Simulation summary

HSE06 + spin-orbit coupling predicts that the Hg₀.₅Cd₀.₂₅Mg₀.₂₅Se–MgS₀.₅Se₀.₂₅Te₀.₂₅ heterointerface, (110) orientation, at the in-plane lattice constant of GaSb has a CBO (MgS₀.₅Se₀.₂₅Te₀.₂₅ − Hg₀.₅Cd₀.₂₅Mg₀.₂₅Se) of 1.494 eV, a VBO (Hg₀.₅Cd₀.₂₅Mg₀.₂₅Se − MgS₀.₅Se₀.₂₅Te₀.₂₅) of 0.100 eV, a theoretical band gap of Hg₀.₅Cd₀.₂₅Mg₀.₂₅Se of 0.956 eV and a theoretical band gap of MgS₀.₅Se₀.₂₅Te₀.₂₅ of 2.550 eV. r2SCAN+rVV10 gives a film of hexagonal NbN(101̄0) on tetragonal GeO₂(100) a minimum atom–atom distance between film and substrate of 2.05 Å and an interface dipole potential of -1.16 eV. r2SCAN+rVV10 gives a film of hexagonal CuI(101̄0) on tetragonal InGaSb₂(100) [zincblende (110)] a work of separation per unit area of 0.25 J/m², a minimum atom–atom distance between film and substrate of 2.52 Å and an interface dipole potential of 0.67 eV. r2SCAN+rVV10 gives a film of hexagonal Pd₂Si(101̄0) on cubic LuN(100) a minimum atom–atom distance between film and substrate of 1.82 Å and an interface dipole potential of 1.98 eV. r2SCAN+rVV10 predicts that a film of cubic HoHg(110) on cubic SrHg(100) has a work of separation per unit area of 1.74 J/m², a minimum atom–atom distance between film and substrate of 2.83 Å and a ΔΦ (HoHg relative to SrHg) of -0.04 eV. r2SCAN meta-GGA gives amorphous GaScO3 on 4H-SiC (remark: a learned potential made the glass) a mass density of the insulator of 4.234 g/cc and a high-frequency dielectric constant of the insulator of 3.668. r2SCAN+rVV10 gives a film of monoclinic La₂Si₂O₇(011) (distorted by relaxation) on cubic Pd(110) (remark: this method missed its lab check) a film-normal component of the film material's bulk static dielectric tensor of 11.3 and an optical permittivity ε_opt of the film material (bulk crystal, along the film normal) of 3.26. r2SCAN with HSE06 band edges predicts that RhSi on Si(111), with segregated W (remark: this method failed its lab check) has a φBn of 0.59 eV and a φBp of 0.53 eV. r2SCAN+rVV10 with HSE06 band edges gives a hexagonal YSi₂(112̄0)/orthorhombic Cu₃AsS₄(010) Schottky contact (remark: this method failed a lab check: a barrier's change between two metals on one substrate) a φBn of 0.50 eV and a φBp of 0.47 eV. r2SCAN meta-GGA predicts that a film of YSb on ZnO(0001) has a γ_int of -2.36 J/m². r2SCAN+rVV10 with HSE06 band edges predicts that a tetragonal AuBr(001)/tetragonal InGaAs₂(001) [zincblende (100)] heterostructure has a VBO (AuBr − InGaAs₂) of -1.41 eV and a CBO (AuBr − InGaAs₂) of 0.54 eV. HSE06 hybrid DFT predicts that a SiC(111)A (F4̄3m)/cubic GaN(111)B heterostructure, coincidence cell 4 (remark: not checked against measurements) has a VBO (SiC − GaN) of 1.29 eV and a CBO (SiC − GaN) of 0.48 eV. When the interface of SiC with GaN is measured, the valence band offset is 1.02 eV (in size, on 6H-SiC, type-II) and the conduction band offset is 0.62 eV (in size, on 6H-SiC, type-II). HSE06 with r2SCAN's spin-orbit shift gives MoSSe on PtSeS a theoretical band gap of PtSeS of 2.111 eV and a theoretical band gap of MoSSe of 1.938 eV. r2SCAN+rVV10 with HSE06 band edges gives a SiC(110) (F4̄3m)/cubic CsAu(110) heterostructure a VBO (SiC − CsAu) of -0.24 eV and a CBO (SiC − CsAu) of 0.92 eV. r2SCAN with HSE06 band edges predicts that a film of Ti₅Si₃ on AlGaN₂(0001) (remark: this method failed its lab check) has a φBn of 0.54 eV and a φBp of 3.65 eV. r2SCAN+rVV10 predicts that a film of hexagonal TaB₂(101̄2) on orthorhombic Y₃TaO₇(110) has a minimum atom–atom distance between film and substrate of 1.48 Å and an interface dipole potential of 0.78 eV.